Task: estimate the r²SCAN result for CuTaF₆ (No. 148).
Answer: net spin moment 0.00 μB/atom

Task: estimate the HSE06 with spin-orbit coupling result for CsTh₂As₂P (No. 164).
Answer: calculated bandgap energy 1.03 eV